{"formula": "AgAl4Ni3", "sg": "#115", "case": "-0.8% [001] uniaxial strain", "xc": "PBEsol+DMFT", "largest lasting moment of a d shell in the paramagnet [μB]": 0.063, "largest instantaneous moment of a d shell [μB]": 0.962, "mass enhancement of the quasiparticles": 1.198}
{"formula": "FeNi4Pt", "sg": "#65", "case": "ε_biax = +3% in the (100) plane", "xc": "PBEsol+DMFT", "largest lasting moment of a d shell in the paramagnet [μB]": 2.682, "largest instantaneous moment of a d shell [μB]": 2.870}